DFT results

Compound; System; Method; Remark; Result
amorphous HfO2 with 6.7 OH/nm²; "reaction O-[C3H9Si]* + Hf(NO3)4 → O-Hf(NO3)3* + [C3H9Si]NO3 at a full inhibitor layer of (dimethylamino)trimethylsilane (bound by SiMe3(NMe2) + H* → SiC3H9* + C2H7N; 2.5 per nm²), at a gas pressure of 10 Pa, in a 1.19 nm² simulation cell"; transition-state theory on r2SCAN+rVV10; "not checked against measurements; one patch of a glass that a learned potential made; with estimated vibrations"; "log10 of the net turnover frequency in s⁻¹ at 150 °C, neglecting competing reactions -19.2; log10 of the net turnover frequency in s⁻¹ at 250 °C, neglecting competing reactions -16.2; log10 of the net turnover frequency in s⁻¹ at 350 °C, neglecting competing reactions -14.2"
dried amorphous SiO2 surface exposing strained Si sites (free OH density 1.4 nm⁻²); "reaction O-H* + Ru(tmm)(CO)3 → O-Ru(CO)3(tmm·H)* (Ru(tmm)(CO)3 = tricarbonyl(trimethylenemethane)ruthenium) at a full inhibitor layer of butanethiol (bound by BuSH → C4H9S* + H*; 0.7 per nm²), at a gas pressure of 10 Pa, in a 1.45 nm² simulation cell"; transition-state theory on HSE06-D3(BJ)//r2SCAN+rVV10; "not checked against measurements; from a constrained structure, not a true saddle; one patch of a glass that a learned potential made; the product can fall back, so it assumes a further step that takes 1 s; the slab has a lower form; the true top may be higher; with estimated vibrations"; "log10 of the net turnover frequency in s⁻¹ at 150 °C, neglecting competing reactions -6.8; log10 of the net turnover frequency in s⁻¹ at 250 °C, neglecting competing reactions -6.4; log10 of the net turnover frequency in s⁻¹ at 350 °C, neglecting competing reactions -7.4"
TiN (100), bare; "tricarbonyl(trimethylenemethane)ruthenium adsorbed on a full inhibitor layer of pinacolborane (bound by HBpin → HBpin*; 2.2 per nm²), less one molecule per cell,, lateral cell area: 1.78 nm²"; transition-state theory on optB88-vdW//r2SCAN+rVV10; "not checked against measurements; its electronic state is in doubt; the inhibitors move aside, over an unknown barrier; with estimated vibrations"; "Arrhenius E_des for intact molecular desorption at 250 °C 1.29 eV; log10 of the molecular desorption rate constant in s⁻¹ at 150 °C 3.9; log10 of the molecular desorption rate constant in s⁻¹ at 250 °C 6.9; log10 of the molecular desorption rate constant in s⁻¹ at 350 °C 8.9"
clean W(110) surface; "reaction HfCp2Cl2 → C10H9Cl2Hf* + H* (by C-H scission; HfCp2Cl2 = dichlorobis(cyclopentadienyl)hafnium) at a full inhibitor layer of (dimethylamino)trimethylsilane (bound by SiMe3(NMe2) → SiC5H14N* + ½ H2; 2.0 per nm²), at a gas pressure of 10 Pa, in a 1.48 nm² simulation cell"; transition-state theory on optB88-vdW//r2SCAN+rVV10; "not checked against measurements; from a constrained structure, not a true saddle; the inhibitors move aside, over an unknown barrier; the top may be a constrained point on the way into the layer; with estimated vibrations"; "base-10 logarithm of the unimolecular rate constant from the adsorbed state in s⁻¹ at 250 °C 5.2; log10 k_r (reverse reaction, k_r in s⁻¹) at 250 °C 2.6"
bare Ru(0001); "tetrakis(dimethylamido)hafnium adsorbed on a full inhibitor layer of butyltrihydroxysilane (bound by Si(nBu)(OH)3 → SiC4H11O3* + ½ H2; 5.1 per nm²), less one molecule per cell,, 1.57 nm² cell, gas at 10 Pa"; transition-state theory on optB88-vdW//r2SCAN+rVV10; "not checked against measurements; the reference layer relaxed to a lower form; with estimated vibrations"; log10(θ) at adsorption-desorption equilibrium for the intact molecule, 250 °C, reactions ignored -8.0